Crystal, System, Functional, Net spin on all the Ga atoms [electrons], Net spin on all the Mn atoms [electrons], Net spin on all the N atoms [electrons], Net spin on all the P atoms [electrons]
α-gallium(III) nitride, "pair made of manganese on the gallium site and phosphorus on the nitrogen site, charge 0, spin 2, about C3v symmetry", r²SCAN on HSE06 geometries, 0.12, 3.75, 0.26, -0.14